According to RPBE ΔSCF on r2SCAN+rVV10 geometries, a Mo atom (in C12H11Mo; bonded to H and 9 C, and to 3 Mo of the surface) of reacted Mo(C6H6)2 (split into C12H11Mo (on Mo) and H (on Mo)) on pristine molybdenum (110) substrate (at a coverage of 0.89/nm²) (remark: its lab check passed, but had no case like this; other products may be lower; less sure for a transition metal in a compound) has a Mo 3d5/2 core-level binding energy relative to EF (calibrated against one experimental peak) of 227.94 eV and a ΔBE(Mo 3d5/2) vs. the substrate peak of 0.04 eV.
According to LAK on r2SCAN geometries, an O atom (bonded to 3 Ga; 3.12 Å from the defect) at an O vacancy holding one H (charge -1; as H on metal; the missing O was bonded to 3 Ga; nearest metals Ga at 1.4 Å, Zn at 2.0 Å, Ga at 2.3 Å, Zn at 3.0 Å and Ga at 3.2 Å) in a-In–Ga–Zn–O with cation ratio In:Ga:Zn = 1:2:1 (remark: such values missed their lab check; a learned potential made the glass; metals trap two of the electrons, and in HSE06 such forms are almost never as stable as charge +1) has a ¹⁷O C_Q of 5.01 MHz.
According to r²SCAN, gallium-site cobalt (Co_{Ga}) in InGaZnO4 (P2/m) (ordered cation sublattice, most stable configuration taken separately for each charge state) (remark: the spin is unsure; the supercell may bias an open shell's anisotropy; not checked against measurements) has a sensitivity of the defect formation energy to biaxial tensile strain in the (001) plane, charge state +1, electron chemical potential at the VBM of 2 meV/% and a slope of defect formation energy vs. tensile strain, uniaxial stress along [100], charge +1, Fermi level at the valence band edge of -9 meV/%.
According to DD-PBE0 on HSE06 geometries, a vacancy of O next to a vacancy of O in HfZrO4 (Pc) (polar orthorhombic phase, Hf and Zr in alternate (001) planes, charge -1, spin 1/2, on the O site with 2 Hf and 2 Zr at a mean 2.19 Å and the O site with 2 Hf and 2 Zr at a mean 2.19 Å, about C1 symmetry, nucleus: Zr with 6 O at 2.07 to 2.24 Å, 3.4 Å from the atom with the most spin) (remark: not checked against measurements; this charge is never the stable one) has a ⁹¹Zr quadrupole coupling constant CQ of -34.9 MHz.
At the PBEsol ΔSCF on r2SCAN+rVV10 geometries level, a C atom (bonded to 2 H and 2 C; C-C 1.53 Å; one of 2 alike) of gaseous cyclohexene (isolated gas-phase molecule) shows a C 1s BE (vs. E_vac, one-point calibration to experiment) of 290.50 eV and a C 1s XPS peak shift in binding energy, referenced to C with 4 bonded H neighbours in CH4 vapour of -0.34 eV.
According to transition-state theory on optB88-vdW//r2SCAN+rVV10, the reaction MoOF4 → MoOF3* + F* at a full inhibitor layer of (dimethylamino)trimethylsilane (bound by SiMe3(NMe2) + H* → SiC3H9* + C2H7N; 2.8 per nm²), less one molecule per cell, on a-SiO2 with an OH site density of 4.1 sites/nm² (at a gas pressure of 10 Pa, in a 1.45 nm² simulation cell) (remark: not checked against measurements; an unconfirmed saddle; one patch of a glass that a learned potential made; the product can fall back, so it assumes a further step that takes 1 s; the slab has a lower form; with estimated vibrations) has a log₁₀ of the net reaction rate per surface site (s⁻¹) at 250 °C, side reactions ignored of -6.4, a log₁₀ of the net reaction rate per surface site (s⁻¹) at 400 °C, side reactions ignored of -8.1 and a log₁₀ of the net reaction rate per surface site (s⁻¹) at 550 °C, side reactions ignored of -9.1.
At the r²SCAN level, an O atom (bonded to 1 In and 3 Zn; 3.30 Å from the defect) at an O vacancy holding one H (charge +1; as H on metal; the missing O was bonded to 1 In and 2 Zn; nearest metals Zn at 2.0 Å, Zn at 2.2 Å, In at 2.5 Å, Zn at 3.0 Å and In at 3.1 Å) in a-In–Ga–Zn–O with cation ratio In:Ga:Zn = 2:1:3 (remark: such values missed their lab check; a learned potential made the glass) shows a ¹⁷O C_Q of -1.93 MHz and an EFG tensor asymmetry of 0.43.
According to HSE, a Si dangling bond (backed by three Si, a centre of the Pb family) near the interface of structural model 2 of the Si(001)/SiO2 interface (1.1 Å from interface 1 on the Si side) (remark: one site in one model; this method failed its lab check) has a vertical trap level ET − EV(Si) for charge 0 → -1 of 1.23 eV, a reorganisation energy released in charge state -1 after vertical charge transition from 0 of 0.24 eV, a vertical trap level ET − EV(Si) for charge -1 → 0 of 0.65 eV, a reorganisation energy released in charge state 0 after vertical charge transition from -1 of 0.34 eV and a ΔQ (0/-1) of 2.6 amu^½ Å.
According to r2SCAN-D4//ωB97X-D3(BJ), electron-induced dipolar dissociation (DD) of an isolated PdCl molecule into Pd⁺ and Cl⁻ (remark: not checked against measurements) has a thermochemical threshold at 0 K of 7.98 eV.
According to r2SCAN-D4//ωB97X-D3(BJ), the gas-phase abstraction WH2Cp2 + CH3 → WHCp2 + CH4 (remark: the same calculation in ωB97M-V missed its lab check on activation energies; strong spin-orbit coupling is left out) has a doublet TS enthalpy relative to isolated reactants (T = 298 K) of 2.9 kJ/mol.
According to HSE06-D3(BJ)//r2SCAN+rVV10, the reaction Ni(acac)* + Cl* + Hacac(g) → Ni(acac)2* + HCl(g) at a top Ni atom (originally bonded to 5 Cl) on NiCl2(10-14) (lateral cell area of 1.44 nm²) (remark: not checked against measurements) has a reaction energy ΔE for taking up the ligand of 0.33 eV.
According to GGA-PBEsol, Ca-doped monoclinic HfO2 (P21/c) with Ca on 3.12% of cation sites and charge-compensating vacancies on 1.56% of O sites (Hf31CaO63 SQS supercell, one configuration, matched to the polar phase's (111) plane at +2% biaxial strain, own lowest-energy orientation) (remark: not checked against measurements) has an εr^S (static, mean) of 19.0, a zero-frequency out-of-plane permittivity, strain-clamped, with long axis roughly 55° and twofold axis roughly 55° from the film normal and the normal in the obtuse monoclinic angle of 20.1, a mean high-frequency relative permittivity of 5.04, a lowest principal clamped static permittivity ε^S of 15.9, a second-largest principal static permittivity at constant strain of 20.4 and a largest principal static dielectric constant at fixed strain of 20.8.
At the scalar-relativistic MP2 level, the scandium–lanthanum neutral-atom pair in isolation (pair energy minus the sum of the isolated-atom energies, lowest state found) (remark: not checked against measurements) shows an interaction energy ΔE_int at 1.8 Å of 5.285 eV, an interaction energy ΔE_int at 2 Å of 0.815 eV, an interaction energy ΔE_int at 2.2 Å of -0.860 eV and an interaction energy ΔE_int at 2.4 Å of -0.804 eV.
According to r²SCAN, a substitutional beryllium impurity (Be_{Si}) in diamond cubic Si (remark: this charge state isn't settled; may be far off, from a poor partition) has a Bader charge on Be for defect charge state q = 0 of 1.46 e.
At the LAK on r2SCAN geometries level, a Ga atom (bonded to 4 O at 1.81 to 1.88 Å) in amorphous form of Ga2O3 (defect-free quenched configuration #4) (remark: such values missed their lab check; a learned potential made the glass) shows a NQCC C_Q for Ga-71 of -20.0 MHz.
According to r²SCAN, interstitial H in amorphous In-Ga oxide (In:Ga = 3:1) (charge -1, with H bonded to Ga at 1.55 Å, In at 2.28 Å, and 2.30 Å from the nearest O) (remark: a learned potential made the glass; this method's wavenumbers just missed their lab check) has a highest harmonic vibrational frequency of H of 1913 1/cm and a H Bader charge of -0.36 e.
According to harmonic transition-state theory on RPBE//rev-vdW-DF2, the reaction CH3CH(CH3)NCHCNC(CH2)CH3* → CH3CH(CH3)NCHCNC(CH2)CH2* + H* on Ni(111) has a lg(k_fwd/s⁻¹) at 200 °C of 6.9, a lg(k_fwd/s⁻¹) at 300 °C of 7.9, a lg(k_fwd/s⁻¹) at 400 °C of 8.7 and a log₁₀(k_−1/s⁻¹), reverse step, per site with θ = 1 for each reacting adsorbate, T = 300 °C of 7.7.
According to optB88-vdW//rev-vdW-DF2, the reaction Ir(MeCp)(chd)* → Ir(chd)* + (MeCp)* on Ir(111) precovered with 5.0 O per nm² (1.61 nm² cell, chd: 1,3-cyclohexadiene) (remark: the same calculation in rev-vdW-DF2 missed its lab check on clean surfaces' barriers; the barrier may be too high, as the path starts above the reactants' lowest state; the clean surface's value is doubtful; DFT didn't follow the whole path; it binds differently on the clean surface) has a ΔETS relative to the clean surface (gas-phase reference for both) of 0.04 eV.
According to r2SCAN + spin-orbit coupling + Boltzmann transport with a constant mean free path, La2Ni2Zn (Immm) (structure optimized with r2SCAN, axes chosen so that c > b > a) (remark: the same calculation in r2SCAN missed its lab check) has an apparent carrier concentration from the magnitude of the mean Hall coefficient at 295 K of 12.8 ×10²² cm⁻³ and a Hall mobility μH at 295 K per nanometer of mean free path of 0.300 cm²/(V s).
At the a collision-limit estimate on CCSD(T)//PBE0-D3(BJ) level, the gas-phase reaction VCl3(NCO) → VCl3 + NCO (remark: not checked against measurements; the program warned about an electronic state) shows an upper-limit estimate of log10(k∞ / s⁻¹) at T = 200 °C of -18.6, an upper-limit estimate of log10(k∞ / s⁻¹) at T = 300 °C of -12.1 and an upper-limit estimate of log10(k∞ / s⁻¹) at T = 400 °C of -7.6.
According to ωB97M-V//ωB97X-D3(BJ), the gas-phase dissociation GeH3Cl⁺ → GeH2Cl⁺ + H (remark: not checked against measurements) has a ΔE_diss(0 K) of 0.46 eV.
According to collision-limit rate theory on ωB97M-V//ωB97X-D3(BJ), the exchange reaction ScCl3(g) + Si2H6(g) → ScHCl2(g) + SiH3SiH2Cl(g) (remark: not checked against measurements; no saddle was found, and the real rate may be far lower) has a log10 P_rxn per collision (upper limit, 100 °C, high-P limit) of -16.6, a log10 P_rxn per collision (upper limit, 200 °C, high-P limit) of -12.8, a log10 P_rxn per collision (upper limit, 300 °C, high-P limit) of -10.3 and a log10 P_rxn per collision (upper limit, 400 °C, high-P limit) of -8.5.
According to r2SCAN+rVV10, w-AlN:Sc with Sc at 25% of cation sites (cell and ions relaxed to zero stress, single Al36Sc12N48 SQS cell) has a κ⊥ (static, perpendicular to c, fixed strain) of 9.03 and a static k value along c at fixed strain of 11.97.
At the rev-vdW-DF2 level, hydrogen adatom on CH-precovered ruthenium (0001) (13.8 × 10¹⁴ CH per cm²) (simulation cell of 1.02 nm² in the surface plane) shows a net adsorbate charge (Bader partitioning of the electron density) of -0.18 e, a work-function difference between the surface with and without the adsorbate of -0.08 eV and a maximum harmonic vibrational wavenumber of the adsorbate of 1200 1/cm.
At the r2SCAN on HSE06 geometries level, a vacancy on the silicon sublattice (V_{Si}) in 3C-SiC (3C polytype, charge -1, spin 3/2, about Td symmetry, nucleus: C with 3 Si at 1.83 Å, with the most spin, mean of 4 alike) (remark: in a test radical the isotropic part was over 25% off the all-electron value) shows a ¹³C Fermi contact term a of 59.0 MHz and an anisotropic ¹³C HFC A_aniso (A∥ = A_iso + 2A_aniso) of 17.9 MHz.
At the transition-state theory on r2SCAN+rVV10 level, the reaction Si-CH3 + NH3 → Si-NH2 + CH4 of one molecule with one Si-CH3 bond in organosilicate glass (SiCOH) with CH3/Si = 1 (Si22C22O33H66 model) (scission of a representative 1.85 Å bond, with 3 O and 1 C around the attacked silicon and 3 H and 1 Si around the leaving carbon, whose other bonds lie 110°, 111° and 112° from it) (remark: not checked against measurements; the glass is a bond-switching model; may be several orders of magnitude too high; no tunnelling or back reaction) shows a log10 rate coefficient (s⁻¹, molecule already at the bond, 25 °C) of -21.4 and a lg r at 25 °C (reaction frequency r per bond in s⁻¹, gas uptake equilibrated at 1 bar) of -31.7.
According to transition-state theory on rev-vdW-DF2//r2SCAN+rVV10, the reaction Mo(PhEt)2 → C16H19Mo* + H* (by C-H scission; Mo(PhEt)2 = bis(ethylbenzene)molybdenum) on bare W(110) (1.13 nm² cell, gas at 10 Pa) (remark: this method missed its lab check on sticking probabilities; a lower, reacted state exists; crowded by its periodic images; the adsorbed molecule has a nearly broken bond) has an Arrhenius activation energy Ea with the adsorbed state as initial state, T = 250 °C of 0.61 eV and a log10 of the rate constant from the adsorbed state in s⁻¹ at 250 °C of 5.3.
According to a collision-limit estimate on r2SCAN-D4//PBE0-D3(BJ), the gas-phase reaction Co(CO)2(NO)(NH3) → Co(CO)2(NO) + NH3 (remark: not checked against measurements; the program warned about an electronic state) has an upper-limit estimate of log10(k∞ / s⁻¹) at T = 200 °C of 5.2, an upper-limit estimate of log10(k∞ / s⁻¹) at T = 300 °C of 7.3 and an upper-limit estimate of log10(k∞ / s⁻¹) at T = 400 °C of 8.8.
According to r2SCAN+rVV10, Ga_S in free-standing monolayer 2H-WS2 has a favoured charge state q for EF in the middle of the gap of 0.00 e.
At the r²SCAN level, an H atom (of a hydroxyl; nearest O at 0.984 and 1.87 Å; its O has Ga at 1.86 Å (which has 4 O), Zn at 1.99 Å (4 O)) at interstitial H (charge -1; as a hydroxyl; nearest metals Ga at 2.4 Å, Zn at 2.5 Å, Zn at 2.5 Å, Ga at 2.8 Å and In at 3.0 Å) in a-In–Ga–Zn–O with cation ratio In:Ga:Zn = 1:4:1 (remark: such values missed their lab check, which had only other elements; a learned potential made the glass; it may ionize in a larger cell; metals trap two of the electrons, and in HSE06 such forms are almost never as stable as charge +1) shows a ²H quadrupolar coupling constant (C_Q) of 0.232 MHz and an EFG tensor asymmetry of 0.09.
According to r²SCAN, an O atom (bonded to 1 Ga and 3 Zn; 3.05 Å from the defect) at an O vacancy holding one H (charge +1; as H on metal; the missing O was bonded to 1 In and 2 Zn; nearest metals Zn at 1.9 Å, In at 2.1 Å, Zn at 2.4 Å, Zn at 3.0 Å and Zn at 3.0 Å) in a-In–Ga–Zn–O with cation ratio In:Ga:Zn = 1:3:6 (remark: not checked against measurements; a learned potential made the glass; without the cell's charged background, about 0.2 eV higher per unit of positive charge; with the core hole its sign may differ) has an initial-state ΔBE(O 1s) vs. the O mean in the defect-free film of 0.88 eV and an initial-state O 1s core-level binding energy shift relative to the same atom in the defect-free structure of 0.39 eV.
According to ωB97M-V, the gas-phase reaction WCl6 + SiH4 → WHCl5 + SiH3Cl has a magnitude of the imaginary frequency at the transition state of 100 1/cm, a Si-H distance of the breaking bond at the TS of 1.575 Å, a W-Cl distance of the breaking bond at the TS of 2.504 Å, a TS W-H bond distance (bond being made) of 1.808 Å and a TS Cl-Si bond distance (bond being made) of 2.678 Å.